DFT results

According to PBEsol, a Sb dopant on a Bi site in Pd9CuBi2 (space group P4/mmm, no. 123) (on 1 of 4 sublattice sites) has an electronic density of states near the Fermi level (within about 0.4 eV) of 0.677 states/eV per atom.
At the r²SCAN level, Hg substituting for Cd in BeCdGe2P4 (space group I-4) (1 in 5) shows a unit cell dimension a of 5.441 Å, a c-axis lattice parameter of 10.74 Å, an average bond length at the dopant site (4 nearest neighbors) of 2.498 Å and a change in average atomic volume of -0.064 %.
According to HSE06, a Cu dopant on a Ni site (site 1 of 3) in CoNi7 (space group P-6m2, no. 187) (on 1 of 21 sublattice sites) (remark: doubtful: it includes the strain energy of another functional's geometry) has a ΔE_sub of -1.69 eV.
At the LDA level, a neutral Al-on-Sb antisite in Al4PAsSb2 (space group Amm2, no. 38) (cell size N_atoms = 48) shows a total spin magnetic moment of the cell of 0.000 μB and a largest single-site spin moment (m_max) of 0.000 μB.